{"formula": "NH2-covered SiO2(101) in the α-cristobalite phase with an areal density of 4.9 NH2/nm²", "case": "reaction N-H* + Hf(NEtMe)4 → N-Hf(NEtMe)3* + HNEtMe (Hf(NEtMe)4 = tetrakis(ethylmethylamido)hafnium), surface cell area 1.63 nm²", "xc": "optB88-vdW//r²SCAN+rVV10", "remark": "not checked against measurements; the slab has a lower form; the surface is metastable, as it has a lower form", "ΔE_r for forming the adsorbed products from the non-interacting reactants [eV]": -1.39, "reaction energy from the separated reactants to the separated products [eV]": -0.86, "gaseous product desorption energy [eV]": 0.53}
{"formula": "bare Ru(0001) surface", "case": "reaction Ru(acac)3 → C15H20O6Ru* + H* (by C-H scission; Ru(acac)3 = tris(acetylacetonato)ruthenium) at a full inhibitor layer of butanethiol (bound by BuSH → C4H9S* + ½ H2; 5.7 per nm²), surface cell area 1.57 nm²", "xc": "rev-vdW-DF2//r²SCAN+rVV10", "remark": "not checked against measurements; a surface atom is drawn up, over an unknown barrier; from a constrained structure, not a true saddle", "saddle-point energy relative to the isolated reactants [eV]": 3.71, "activation energy E_a referenced to the adsorbed state [eV]": 4.41, "transition-state destabilization by the inhibitor (positive if raised), inhibited minus uninhibited surface at their respective best sites [eV]": 6.61}
{"formula": "bare Cu(111)", "case": "bis(ethylcyclopentadienyl)ruthenium adsorbed on a full inhibitor layer of octylphosphonic acid (bound by OctPO3H2 → PC8H18O3* + ½ H2; 5.4 per nm²), less one molecule per cell,, 1.48 nm² cell", "xc": "optB88-vdW//r²SCAN+rVV10", "remark": "not checked against measurements; the reference layer relaxed to a lower form", "non-dissociative adsorption energy (negative if bound) [eV]": -0.65}
{"formula": "TiN (100), bare", "case": "Mo(CO)6 adsorbed, surface cell area 1.16 nm²", "xc": "rev-vdW-DF2//r²SCAN+rVV10", "remark": "not checked against measurements", "non-dissociative adsorption energy (negative if bound) [eV]": -1.10}